CoInSn2 (C2/m); r²SCAN; maximum local magnetic moment 0.84 μ_B; magnetic polarization J 0.00 T; Fermi-level spin polarization magnitude 0.00 %; energy of the lowest non-ferromagnetic order relative to the ferromagnetic state -21 meV per magnetic atom
CoPt2Te4 (C2/m, #12), no spin; r2SCAN+rVV10; theoretical VBM–CBM gap 0.00 eV
liebenbergite (Ni2SiO4); r²SCAN; stabilisation energy of spiral magnetic order with respect to the lowest-energy collinear order 0.0 meV per magnetic atom; magnitude of the spin-spiral wave vector q 0 ° per nm; spin-spiral turn angle between the closest neighbors that turn, measured from collinear alignment 0.00 deg
Ti3Ta3N5 (P6_3mc, #186); r²SCAN; D_calc 10.63 g/cm3; decomposition energy (negative if stable) 39 meV per atom; energy of cohesion 7.17 eV per atom; DOS at the Fermi level 0.33 per eV per atom
SrCu2S2 (I4_1/amd, #141); AFQMC on cohesion (with the RPA's size correction); atomisation energy per atom calculated with AFQMC 4.11 eV per atom; fraction of the cohesive energy due to electron correlation 40 %
La2MgO4 (C2/m, #12); r²SCAN; volume 15.0 Å³ per atom
Cu2SiO3(SeO3) (P2_1/c, #14); HSE06+D3; theoretical direct band gap 3.99 eV; D_calc 4.54 g/cm3
Fr3KPt2BiSb3(10-1) surface (Pm, #6); r2SCAN+rVV10; surface formation energy 0.26 J m-2
Ti2Ga2N (P-3m1, #164); r²SCAN; magnetic moment 0.00 μB per atom
Ge(312) surface (I4_1/a, #88); r²SCAN; work function φ 4.70 eV; vs observed: Ge (diamond, Fd-3m): work function = 5 eV
Pt2TiSiS6 (Cmc2_1, #36); r2SCAN+rVV10; magnetic moment 0.00 μB per atom
BaSr6Ga4HfTa4O24 (P1, #1); r²SCAN; magnetic moment 0.00 μB per atom
LiAl2SiB6O13(OH)3 (Cm, #8); r²SCAN; enthalpy of formation -2.43 eV per atom
Mg3TaO5 (C2/m, #12); r²SCAN; D_calc 5.70 g/cm3; decomposition energy (negative if stable) 200 meV per atom; energy of cohesion 5.82 eV per atom
GaTi2SiN5 (C2/m); r²SCAN; volume 10.7 Å³ per atom
NbAs3O3 (P-1), no spin; r2SCAN+rVV10; D_calc 5.15 g/cm3; energy of cohesion 5.03 eV per atom; DOS at the Fermi level 0.009 per eV per atom